First-principles data

| Formula | System | Theory | Remark | A_iso(¹¹⁵In) [MHz] | Anisotropic ¹¹⁵In hyperfine interaction constant b (A∥ = a + 2b) [MHz] |
|---|---|---|---|---|---|
| cubic indium(III) oxide | molybdenum–nitrogen defect pair (Mo_In–N_O), charge +1, spin 1/2, on the In site with 6 O at a mean 2.19 Å, about C1 symmetry, nucleus: In with 5 O at 2.16 to 2.19 Å and 1 N at 2.40 Å, 3.31 Å from the atom with the most spin | DD-PBE0 on HSE06 geometries | the isotropic part lacks core polarization | 45.1 | -0.78 |